DFT results

Within MS2, B2NAs [Pmn2_1, #31] (remark: doubtful: it includes the strain energy of another functional's geometry) is found to have a formation enthalpy of 0.0 eV per atom.
Within TM, Pd2Nb [Immm, #71] (at 4 GPa) is found to have a density of states N(E) averaged over approximately EF ± 0.2 eV of 0.604 states/eV per atom and an average Fermi velocity of 5.618 10⁵ m/s.
TiZrSr2O6 [C2/m, #12] was studied in r2SCAN+D3(BJ)-ATM, where its average electron effective mass equals 0.76 m_e.
Pb2GeSn [R-3m, #166] was studied in DFT (r2SCAN), where its V/N equals 35 Å³ per atom.
Ni2AuCa2 [Immm, #71] (on the lattice of Ca2RhNi2) was studied in hybrid DFT (HSE06), where its density of states N(E) averaged over approximately EF ± 0.2 eV equals 0.365 states/eV per atom.
Within DFT (LDA), beta-diniobium carbide [P-31m, #162] is found to have a density of states N(E) averaged over approximately EF ± 0.2 eV of 0.484 states/eV per atom.
Within r2SCAN+SOC, Sn3Cu2Sc [P6/mmm, #191] (on the lattice of ScCu2Al3) is found to have a density of states N(E) averaged over approximately EF ± 0.2 eV of 0.423 states/eV per atom.
Within rev-vdW-DF2, Si2I [R-3m, #166] is found to have a lowest optical-branch frequency at the BZ center (negative for an imaginary mode) of 24.63 1/cm, an average lattice thermal conductivity at 300 K of 13.34 W/m-K, a phonon thermal conductivity κph in the plane normal to c at 300 K of 19.42 W/m-K and a lattice thermal conductivity (κxx + κyy + κzz)/3 at 300 K with one isotope per element of 13.68 W/m-K.
AgBa2Sb [R3m, #160] was studied in DFT-PBEsol, where its second-order elastic constant C13 equals 12.68 GPa, its second-order elastic constant C33 equals 28.02 GPa, its second-order elastic constant C44 equals 10.38 GPa, its Poisson's ratio νH in the Hill approximation equals 0.302, its longitudinal wave velocity of the polycrystalline aggregate equals 2.494 km/s and its isotropic aggregate VS equals 1.328 km/s.
Within DFT-PBEsol, InWZr2 [P4/mmm, #123] is found to have a formation enthalpy of -0.2 eV per atom.
Within DFT-PBEsol, NiPt2Zr [P4/mmm, #123] (remark: without LO-TO splitting) is found to have a maximum zone-center phonon frequency (no LO-TO splitting) of 203 1/cm.
Within PBEsol+SOC, Fe3Co2 [C2/m, #12] is found to have a density of states N(E) averaged over approximately EF ± 0.2 eV of 0.822 states/eV per atom, a largest local spin magnetic moment μ_spin of 2.528 μ_B and a magnitude of the largest atomic orbital magnetic moment of 0.073 μ_B.
Within BEEF-vdW, CuZr4Mg [P4/mmm, #123] is found to have a formation enthalpy of -0.1 eV per atom.
GaNi6Nb [P-6m2, #187] was studied in SevenNet-l3i5 (machine-learned potential), where its V/N equals 12 Å³ per atom.
Within PET-OMAD-S+D3(BJ) (machine-learned potential), SnHgAg2SeS3 [Cm, #8] is found to have a Voigt–Reuss–Hill shear modulus of 12.30 GPa, a VRH Young's modulus of 34.00 GPa, a largest normal-mode wavenumber at the simulation cell's Brillouin-zone center of 336.8 1/cm, an energy of mixing ΔE_mix (reference states: Ag2HgSnS4 and Ag2HgSnSe4, both in space group I-42m) of -0.196 meV/atom, a Poisson's ratio νH in the Hill approximation of 0.382 and a longitudinal wave velocity of the polycrystalline aggregate of 3.227 km/s.
Within BLYP, Ti4S3O3 [C2, #5] (remark: doubtful: it includes the strain energy of another functional's geometry) is found to have a formation enthalpy of -2.1 eV per atom.